Simulation summary

PBE predicts that orthorhombic In$_{2}$NAs (No. 31) has an enthalpy of formation of 0.10 eV/atom.
PBEsol gives tellurium replacing iodine ($\mathrm{Te_{I}}$) (4-fold site) in tetragonal BaNa$_{4}$S$_{2}$I$_{2}$ (No. 123) (25% Te-doped) a theoretical widest gap in the density of states around E$_{F}$ of 2.113 eV and a theoretical energy of the lowest unoccupied state relative to the highest occupied state of 0.000 eV.
HSE06@PBE predicts that a (110)-oriented tetragonal Sr$_{2}$SeS surface (No. 123) (film thickness 12.4 Å) has an ionisation energy of 5.22 eV.
r2SCAN predicts that a (100)-oriented tetragonal GeSiO$_{4}$ surface (No. 113) (film thickness 6.5 Å) (remark: doubtful: it includes the strain energy of another functional's geometry) has a specific surface energy of 1.26 J m-2.
r2SCAN predicts that cubic GaFe (No. 221) has a cell parameter a of 2.937 Å, a density of 8.230 g/cm³, an average nearest-neighbor distance of 2.544 Å and a min. internuclear distance of 2.544 Å.
HSEsol gives a (11$\bar{2}$0)-oriented InN surface (film thickness 5.4 Å) an electron affinity (EA) of 4.78 eV. As measured, InN (P63mc) has an electron affinity of 5.8 eV.
PBE+U predicts that orthorhombic WHfO$_{5}$ (No. 26) (remark: doubtful) has a hole effective mass (harmonic mean over directions) of 2.846 mₑ.
RPBE predicts that hafnium replacing sodium ($\mathrm{Hf_{Na}}$) in cubic Pd$_{3}$NaO$_{4}$ (No. 223) (1 in every 4 substituted) (remark: doubtful: it includes the strain energy of another functional's geometry) has a substitution energy of -6.20 eV.
PBEsol gives tetragonal IrRu (No. 123) a cell parameter a of 2.682 Å, a c lattice constant of 3.805 Å, a density of 17.79 g/cm³, an average nearest-neighbor distance of 2.682 Å and a min. internuclear distance of 2.682 Å.
r2SCAN+rVV10 gives a 2D form of monoclinic Sn$_{2}$S$_{3}$Se (No. 8) (2-layer-thick film) a theoretical energy gap of 1.35 eV.
PBE gives hexagonal NbTaC$_{2}$ (No. 187) a density of states N(E) averaged over approximately E$_{F}$ ± 0.2 eV of 0.450 states/eV per atom and an average band velocity magnitude at E$_{F}$ of 5.915 10⁵ m/s.
PBEsol predicts that Pb2SSe (R-3m) has an enthalpy of formation of -0.54 eV/atom.
PBEsol predicts that monoclinic CoRu$_{3}$ (No. 12) has a volume of 12.5 Å³/atom.
WC predicts that a (100)-oriented monoclinic Al$_{4}$Ti surface (No. 12) (film thickness 10.9 Å) (remark: doubtful: it includes the strain energy of another functional's geometry) has a specific surface energy of 1.51 J m-2.
PBEsol predicts that a (11$\bar{2}$0)-oriented 211 MAX phase AlNb$_{2}$C surface (film thickness 7.7 Å) has a density of states N(E) averaged over approximately E$_{F}$ ± 0.2 eV of 0.636 states/eV per atom.
HSEsol predicts that RuIn3 (P42/mnm) has a theoretical energy gap of 0.62 eV.
SevenNet-0 (machine-learned potential) predicts that a (010)-oriented orthorhombic Sn$_{8}$AuPt surface (No. 21) (film thickness 5.9 Å) has a specific surface energy of 0.15 J m-2.
HSE06@PBE predicts that monoclinic Bi$_{3}$SbTe$_{6}$ (No. 6) has a theoretical direct band gap of 0.438 eV.
PBE predicts that orthorhombic WVTiN$_{3}$ (No. 38) has a density of states N(E) averaged over approximately E$_{F}$ ± 0.2 eV of 0.160 states/eV per atom.
PBEsol gives rhombohedral Zr$_{2}$GeSi$_{3}$N$_{8}$ (No. 166) an enthalpy of formation of -0.95 eV/atom.
PBE gives a (100)-oriented tetragonal MnYSi surface (No. 129) (film thickness 9.7 Å) (remark: doubtful: it includes the strain energy of another functional's geometry) a specific surface energy of 1.76 J m-2.
HSE06@PBE gives a 2D form of monoclinic GaInSe$_{2}$ (No. 8) (2-layer-thick film) a theoretical energy gap of 1.73 eV.
PBEsol predicts that a 2D form of WTaTe$_{2}$S$_{2}$ has a work function φ of 4.90 eV.
PBEsol predicts that a neutral P-on-Al antisite in AlPO4 (I-4) (under -1% of biaxial strain in the (001) plane, 48-atom cell) has a mean radial displacement of the defect's first coordination shell (positive outward) of 0.153 Å and a maximum change in position of a host atom of 0.260 Å.